Computed values

Crystal, System, Functional, Remark, Result
pristine GaAs (110) facet, "F atom (bonded to Ga of the surface) of the adsorbed product of the step WF6 → WF5* + F*, surface coverage 0.74 nm⁻²", PBEsol ΔSCF on r2SCAN+rVV10 geometries, "not checked against measurements; the product may have lower forms; less sure, as electrons probably drifted into a level that the hole pulls down", core-level F 1s binding-energy shift (relative to F bonded to W in gaseous WF6) -5.16 eV
bare monoclinic ZrO2(-111), "F atom (bonded to C; F-C 1.36 Å) of intact adsorbed hexafluorobutadiene, coverage 0.75 per nm²", PBEsol ΔSCF on r2SCAN+rVV10 geometries, "not checked against measurements; at best metastable, as a reacted form is lower", "core-level F 1s binding-energy shift (relative to F bonded to C in gaseous C4F6, 1.31 Å from its heavy neighbour) -3.00 eV"